First-principles data

When AgNiIn₂ in P3m1, #156 (at 16 gigapascals) is calculated with rSCAN, the calculated energy band gap is 0.00 eV.

We ran GGA-PBEsol on Pt₃Au₇ in Amm2, #38 (constrained to the Pt₃Pd₇ lattice) and found that its calculated energy band gap is 0.00 eV.

We ran GGA-PBEsol on CeFeGe₂ in Cmcm, #63 and found that its calculated energy band gap is 0.00 eV.

When potassium bifluoride in C2/m, #12 (constrained to the TlHF₂ lattice) is calculated with r²SCAN, the calculated energy band gap is 7.05 eV.

When ScBN₂ in P-6m2, #187 is calculated with LDA, the calculated energy band gap is 0.00 eV.

We ran r²SCAN on Zr₄NiGaN₂ in P-6m2, #187 (+1.5% biaxial (0001) strain at constant perpendicular cell length) and found that its calculated energy band gap is 0.00 eV.

We ran r2SCAN+rVV10 on Cs2SnIClBr2 in Pm and found that its calculated energy band gap is 0.30 eV.

We ran r²SCAN on CaAuBi in P63/mmc and found that its calculated energy band gap is 0.00 eV.